DFT results

aqueous conversion of [Ga(C6H4O2)(OH)(H2O)3] (octahedral, singlet, ligand bound by 2 phenolic O) to [Ga(C6H4O2)(OH)(H2O)2] (trigonal bipyramidal, singlet, ligand bound by 2 phenolic O), balanced by liquid water; ligand, in any protonation state: catecholate by PBE0-D3(BJ)/SMD//B3LYP-D4 with no outer waters (remark: not checked against measurements) -> ΔG° at 25 °C -3.4 kJ mol⁻¹